Computed values

| Compound | System | Theory | Remark | Quadrupole coupling C_Q of ¹⁷O [MHz] |
|---|---|---|---|---|
| melt-quenched amorphous InGaZnO4 (quench rate 270 K/ps) | O atom (bonded to 3 In and 1 Ga; 2.93 Å from the defect) at an O vacancy holding one H (charge -1; as H on metal; the missing O was bonded to 2 In and 1 Ga; nearest metals Zn at 1.7 Å, In at 2.0 Å, In at 2.5 Å, Zn at 3.0 Å and Ga at 3.5 Å) | HSE06 on r²SCAN geometries | such values missed their lab check; a learned potential made the glass; it may ionize in a larger cell; metals trap two of the electrons, and in HSE06 such forms are almost never as stable as charge +1 | -1.61 |